Crystal	Symmetry	Theory	Bulk modulus B [GPa]
Sc3SbS	C2/c, #15	r2SCAN	75
GaAsO4	Cmmm	r2SCAN	218
GeRu3O8	Immm, #71	r2SCAN	257
barium manganese oxide (BaMn2O4)	Pbcm, #57	r2SCAN	79
Mg6Se5S	C2/m, #12	r2SCAN	68
calcium molybdenum oxide (Ca3MoO6)	P21/c, #14	r2SCAN+rVV10	134
calcium bismuth oxide (CaBi2O4)	C2/m, #12	r2SCAN	50
NbGa2	I41/amd	r2SCAN	139